Computed values

Cu2Pt (space group I4/mmm) by PBEsol → E_f -0.1 eV/atom
TiZrSi4 (space group F222), shear strain of +1.5% between the [100] and [010] directions by PBEsol → avg. NN distance rNN 2.585 Å, min. Si–1NN distance 2.569 Å, maximum first-shell bond length around silicon 3.301 Å